Simulation summary

SrAg3Al2 (P6/mmm, no. 191) (+3% strain applied along the [0001] axis) was studied in r2SCAN+rVV10 (remark: doubtful), where its strain energy per atom equals 5.521 meV/atom.
Ta3CdN (Cmcm, no. 63) was studied in MACE-MPA-0 (machine-learned potential), where its lowest zone-center optical phonon frequency (negative if imaginary) equals 40.90 cm⁻¹.